a free-standing (100) slab of antipolar orthorhombic (Pbca) ZrO<sub>2</sub> with 6 cation layers (Miller indices referred to a 10.1 × 5.3 × 5.1 Å cell, 2 NH<sub>3</sub> adsorbed per 27 Å² surface cell on each side) was studied in r2SCAN+rVV10 (remark: not checked against measurements), where its surface energy (mean of both faces, relative to the crystal and free NH3 at 0 K) equals 0.5 J m-2, its E − E<sub>ref</sub> (ref.: bulk monoclinic P21/c with isolated NH<sub>3</sub> at 0 K) equals 158.5 meV per cation, its energy of the parent bulk crystal relative to the bulk monoclinic (P21/c) phase equals 21.0 meV per cation and its average adsorption energy E<sub>ads</sub> per NH<sub>3</sub> molecule, referenced to the clean slab (negative if favourable) equals -1.356 eV.

an M-phase (P21/c) Hf<sub>0.5</sub>Zr<sub>0.5</sub>O<sub>2</sub> (-111) film with 3 layers of metal ions and vacuum on both sides (alternating Hf/Zr planes, optimized in-plane lattice constants, areas from the as-cut cell, no adsorbates) was studied in r2SCAN+rVV10 (remark: not checked against measurements), where its surface energy (mean of both faces) equals 1.4 J m-2, its relative energy with the bulk monoclinic (P21/c) phase set to zero equals 629.9 meV per cation and its size of the vacuum-level shift from one face to the other equals 0.00 eV.